Calculations on the Ni-terminated Ni2Si(100) surface (δ phase, cell edges b < a < c) exposed in turn to Ni(CH2CHCH2)2, SiHCl3 and H2 during thermal ALD of Ni2Si (doses: 10 Pa for 2 s then 100 Pa for 10 s then 100 Pa for 10 s, with 5 s purges) with a mean-field microkinetic model on optB88-vdW//rev-vdW-DF2 (worse than guessing on published processes) (remark: this model missed its lab check; growth from the precursor alone may be false; the precursor already loosens a ligand as it lands; the model has no sink for the precursor's carbon, so any that stays limits growth; self-limited growth, off the film's composition) yield a net growth per cycle of nickel at a deposition temperature of 100 °C of 3.3 atoms/nm² and a net growth per cycle of silicon at a deposition temperature of 100 °C of 0.086 atoms/nm².

With a mean-field microkinetic model on r2SCAN+rVV10//rev-vdW-DF2 (worse than guessing on published processes), we obtain for NiSi growth on Ni/Si-terminated NiSi(111) by thermal ALD with sequential pulses of Ni(iPr2DAD)2 and Si3H8 (doses: 10 Pa for 2 s then 100 Pa for 10 s, with 5 s purges, iPr-dad: 1,4-diisopropyl-1,4-diazabutadiene) (remark: this model missed its lab check; growth from the precursor alone may be false; the model has no sink for the precursor's carbon, so any that stays limits growth; no growth of NiSi, with solid SiC favoured; that may be false, as this functional puts deposition too far uphill; not yet steady) a net growth per cycle of nickel at a deposition temperature of 400 °C of 0.00 atoms/nm² and a net growth per cycle of silicon at a deposition temperature of 400 °C of 0.00 atoms/nm².